HSE06 run on HfZrO4 in Pc, Ga on Hf's site next to interstitial H, polar orthorhombic phase, Hf and Zr in alternate (001) planes, charge +1, spin 1/2, about C1 symmetry, nucleus: Zr with 7 O at 2.04 to 2.28 Å, 2.14 Å from the atom with the most spin (remark: a lower, rearranged state exists; the isotropic part lacks core polarization) finished: axial hyperfine parameter b of ⁹¹Zr (defined by A∥ = a + 2b) = -0.36 MHz
PBEsol on HSE06 geometries run on monoclinic ZrO2 in P21/c, S on O's site, charge +3, spin 1/2, on the O site with 3 Zr at a mean 2.09 Å, about C1 symmetry, nucleus: Zr with 7 O at 2.02 to 2.38 Å, 3.46 Å from the atom with the most spin (remark: this charge is never the stable one; the isotropic part lacks core polarization) finished: axial hyperfine parameter b of ⁹¹Zr (defined by A∥ = a + 2b) = -1.99 MHz